DFT results

MoSSe (P-3m1), P-3m1 site ordering, fraction of unlike pairs = 25%; PET-OMAD-S+D3(BJ) (machine-learned potential); energy relative to the P-6m2 ordering with 30% unlike pairs: -2.508 meV/atom
ordered GaTe0.5Se0.5 (P-6m2), P-6m2 site ordering, fraction of unlike pairs = 5%; DFT-LDA (remark: doubtful: it includes the strain energy of another functional's geometry); energy relative to the P-6m2 ordering with 30% unlike pairs: -0.199 meV/atom